First-principles data

Within r2SCAN meta-GGA, an O atom (bonded to 2 Ga and 1 Zn; 3.58 Å from the defect) at an O vacancy holding two H (charge 0; as two H on metals; the missing O was bonded to 2 In, 1 Ga and 1 Zn; nearest metals In at 2.0 Å, Ga at 2.3 Å, In at 2.5 Å, Zn at 2.5 Å and Zn at 3.4 Å) in amorphous InGaZnO4 of low density (4.75 g/cm³) (remark: such values missed their lab check; a learned potential made the glass) is found to have a ¹⁷O quadrupole coupling C_Q (eQV_zz/h) of 5.34 MHz and a ηQ of 0.75.